3C-SiC (space group F-43m)
functional: PET-OMat-S (machine-learned potential)
energy relative to the Cm structure: -602.8 meV/atom